When Pt4SiGe in Pmn21 is calculated with PBEsol, the volume is 15 Å³/atom.